First-principles data

[HISS] orthorhombic hafnium oxide (HfO2) (Pca21), N_{O}, O sublattice position coordinated by 3 Hf atoms, mean separation 2.10 Å, total spin magnetization 1 μB (charge state +2), 0 μB (charge state +1), metastable state of the +1 defect (remark: such values missed their lab check): luminescence band width at 0 K for capture of an electron by the defect with charge +2 = 0.57 eV, free-to-bound emission linewidth at 0 K (hole capture in charge state +1) = 0.57 eV
[ωB97M-V//ωB97X-D3(BJ)] the gas-phase dissociation Pt(MeCp)HMe2⁺ (rearranged) → Pt(MeCp)Me2 + H⁺ (remark: not checked against measurements): dissociation energy at 0 K = 9.23 eV